With transition-state theory on r²SCAN+rVV10, we obtain for the reaction La-O + NH3 → La-NH2 + H-O of one molecule with one La-O bond in glassy La$_{2}$Si$_{2}$O$_{7}$ (for cleavage of one typical La–O bond of length 2.68 Å, La center bound to 7 O, departing O bound to 1 Si and 3 La, angles at O of 88°, 102° and 105° to the bond) (remark: not checked against measurements; a learned potential made the glass; other bonds change too; the search is unsure in glasses with a metal; rough, as the saddle's unstable mode wasn't resolved; includes a lasting rearrangement of the glass; a higher saddle may lie on the way; no tunnelling or back reaction) a log10 per-bond rate (s⁻¹, equilibrated with 1 bar of gas, 400 °C) of -9.1 and a log10 per-bond rate (s⁻¹, equilibrated with 1 bar of gas, 900 °C) of -3.3.
Calculations on the reaction Si-H + HBr → Si-Br + H2 of one molecule with one Si-H bond in hydrogenated amorphous silicon carbide (SiC:H) with 42% H (modelled as Si40C44H60) (at one 1.48 Å bond picked as typical, with the attacked Si bonded to 1 H, 1 C and 2 Si, and the leaving H to 1 Si) with transition-state theory on r²SCAN+rVV10 (remark: not checked against measurements; the glass is a bond-switching model; other bonds change too; the highest of 2 saddles; includes a lasting rearrangement of the glass; a higher saddle may lie on the way; no tunnelling or back reaction) yield a log10 per-bond rate (s⁻¹, equilibrated with 1 bar of gas, 400 °C) of -8.2 and a log10 per-bond rate (s⁻¹, equilibrated with 1 bar of gas, 900 °C) of -2.2.
With transition-state theory on r²SCAN+rVV10, we obtain for the reaction Si-O + HF → Si-F + H-O of one molecule with one Si-O bond in glassy CaMgSi$_{2}$O$_{6}$ (attack on Si bonded to 4 O, cleaving one typical 1.65 Å bond to O that bridges 2 Si at 121°) (remark: not checked against measurements; a learned potential made the glass; other bonds change too; the search is unsure in glasses with a metal; rough, as the saddle's unstable mode wasn't resolved; no tunnelling or back reaction) a log10 per-bond rate (s⁻¹, equilibrated with 1 bar of gas, 400 °C) of -2.8 and a log10 per-bond rate (s⁻¹, equilibrated with 1 bar of gas, 900 °C) of 0.7.
Calculations on the reaction Mg-O + NH3 → Mg-NH2 + H-O of one molecule with one Mg-O bond in amorphous MgSiO3 (at one 2.19 Å bond picked as typical, with the attacked Mg bonded to 6 O, and the leaving O to 1 Si and 3 Mg at angles of 90°, 90° and 99° to the bond) with transition-state theory on r²SCAN+rVV10 (remark: not checked against measurements; a learned potential made the glass; other bonds change too; may be several orders of magnitude too high; the search is unsure in glasses with a metal; leaves out any barrier to the bond's final parting; a higher saddle may lie on the way; no tunnelling or back reaction) yield a log10 per-bond rate (s⁻¹, equilibrated with 1 bar of gas, 25 °C) of -33.3.
With transition-state theory on r²SCAN+rVV10, we obtain for the reaction Se-Se + HBr → Se-Br + H-Se of one molecule with one Se-Se bond in glassy GeSe$_{2}$ (at one 2.34 Å bond picked for a low transition state and for a low product, with the attacked Se bonded to 1 Se and 1 Ge, and the leaving Se to 1 Se and 1 Ge at an angle of 101° to the bond) (remark: not checked against measurements; a learned potential made the glass; other bonds change too; may be several orders of magnitude too high; the highest of 2 saddles; counted from a lower form of the glass; no tunnelling or back reaction) a log10 per-bond rate (s⁻¹, equilibrated with 1 bar of gas, 25 °C) of -6.0.
With transition-state theory on r²SCAN+rVV10, we obtain for the reaction Nb-O + HF → Nb-F + H-O of one molecule with one Nb-O bond in glassy Nb$_{2}$O$_{5}$ (attack on Nb bonded to 6 O, cleaving one typical 2 Å bond to O that bridges 2 Nb at 163°) (remark: not checked against measurements; a learned potential made the glass; other bonds change too; the search is unsure in glasses with a metal; the attacked bond doesn't fully break; no tunnelling or back reaction) a log10 per-bond rate (s⁻¹, equilibrated with 1 bar of gas, 400 °C) of 3.9 and a log10 per-bond rate (s⁻¹, equilibrated with 1 bar of gas, 900 °C) of 4.6.